First-principles data

HSE06-D3(BJ)//r²SCAN+rVV10 with a ωB97M-V cluster correction run on α-cristobalite SiO2(101) with 4.9 single silanols per nm², etch step (*O)3TiF + HF(g) → (*O)2TiF2···*OH (HF adding across the Ti-O back bond; Ti in place of the reacting Si atom), 1.63 nm² cell (remark: r2SCAN+rVV10 missed its lab check on barriers) finished: activation barrier relative to the adsorbed reactants = 0.42 eV, transition-state energy minus the sum of the isolated reactant energies = 0.01 eV, backward barrier = 0.49 eV, overall activation barrier ΔE‡ (largest uphill difference between any state and a subsequent one) = 0.42 eV